Simulation summary

r2SCAN predicts that the (001) surface of Ti2Ta2Nb2C3 (space group C2/m) (14.5 Å film) (remark: doubtful: it includes the strain energy of another functional's geometry) has a surface energy γ of 2.56 J/m2.
HSE06 gives AgSnInSe3(010) surface (space group Cmcm, No. 63) (13.4 Å thick film) a surface energy γ of 0.09 J/m2.